Simulation summary

optB88-vdW gives ordered Cd0.125Hg0.75Zn0.125Se in P-42m, no. 111 a calculated energy gap between occupied and unoccupied states of 0.000 eV.
vdW-DF-C09 gives a neutral Va_In center (site 5 of 6) in In6AlP4As3 in Cm, no. 8 (42-atom host supercell) a calculated energy gap between occupied and unoccupied states of 0.000 eV.
r²SCAN+D3(BJ)-ATM gives a neutral Va_W center in ordered W0.5Mo0.5S1.5Se0.5 in Imm2, no. 44 (24-atom host supercell) a calculated energy gap between occupied and unoccupied states of 0.000 eV.
PBEsol0+SOC gives a neutral Va_S center (site 1 of 2) in ordered GeS0.4Se0.4Te0.2 in R3m, no. 160 (40-atom host supercell) a calculated energy gap between occupied and unoccupied states of 0.421 eV.